When orthorhombic CsPbBr3 (Pnma) is calculated with HISS, the computed E_gap is 3.98 eV.